Ca8Au2Al (C2/m) by DFT-r2SCAN → abs. cross section per particle volume (small sphere in water, 400–700 nm) 46 μm²/μm³, abs. cross section per particle volume (small sphere in water, 700–1350 nm) 5.6 μm²/μm³
SrCa3Ir (C2/m) by DFT-r2SCAN → formation energy per atom -0.2 eV atom⁻¹